Simulation summary

Compound  System  Functional  Remark  Energy barrier for the molecule to penetrate the adlayer, relative to the gas phase [eV]
Al(C2H5)3 adsorbed on Al-terminated θ-CuAl2(001) precovered with 8.2 Cl per nm²  1.46 nm² cell  optB88-vdW//rev-vdW-DF2  a rough estimate, and no saddle  0.00
AlH3(N(CH3)3) adsorbed on Al/Sc-terminated Al3Sc(111) precovered with 7.7 Br per nm²  1.16 nm² cell  RPBE//rev-vdW-DF2  a rough estimate, and no saddle; the path's top lies elsewhere  1.58
Al(N(CH3)2)3 adsorbed on Al/Ni-terminated NiAl(110) precovered with 2.4 acac per nm²  1.64 nm² cell, acac: acetylacetonate  optB88-vdW//rev-vdW-DF2  a rough estimate, and no saddle  0.08
Si3H8 adsorbed on Si-terminated NbSi2(10-12) precovered with 6.5 Br per nm²  1.53 nm² cell  optB88-vdW//rev-vdW-DF2  a rough estimate, and no saddle  0.61
Rh(CH2CHCH2)(CO)2/RhSi(011) (MnP-type, b < a < c setting, Si-terminated) with 7.6 Cl/nm² preadsorbed  1.58 nm² cell  r2SCAN+rVV10//rev-vdW-DF2  a rough estimate, and no saddle  0.25
H2 adsorbed on Al/Rh-terminated RhAl(110) precovered with 4.9 I per nm²  1.01 nm² cell  rev-vdW-DF2  a rough estimate, and no saddle  0.37
Mo(N(CH3)2)4 adsorbed on Mo(321) precovered with 3.0 N(CH3)2 per nm²  1.67 nm² cell  RPBE//rev-vdW-DF2  a rough estimate, and no saddle  5.06
Al(C2H5)3 adsorbed on the Al-terminated (110) face of Al3Ti after preadsorption of 7.1 CH3 species per nm²  1.4 nm² cell  rev-vdW-DF2  the layer has a lower arrangement that the search missed; the search may have missed a lower arrangement of the layer; the layer is metastable; a rough estimate, and no saddle; the path's top lies elsewhere  0.91